Calculated properties

rutile-type IrO2(101) surface
functional: r2SCAN+rVV10
surface energy: 2.3 J/m2